Simulation summary

LaY2AlO6 (Cmc21); PBEsol; alloy formation enthalpy from the Cmc21 parent compounds La3AlO6 and Y3AlO6 7.618 meV/atom